Calculations on AgCuAl intermetallic (space group P3m1) with WC yield an electronic density of states near the Fermi level (within about 0.2 eV) of 0.296 states/eV per atom and an average vF of 9.283 10⁵ m/s.